DFT results

| Compound | Space group | System | Method | Distance between the film's outermost nuclei other than H [Å] | Shortest distance between two atoms other than H [Å] |
|---|---|---|---|---|---|
| (110) zinc-blende Si0.5Ge0.5 surface | #216 | 9.8 Å film, hydrogen-capped | DFT-PBEsol | 7.798 | 2.389 |
| (110) c-silicon surface | - | 5.8 Å film, hydrogen-capped | DFT-PBEsol | 3.813 | 2.345 |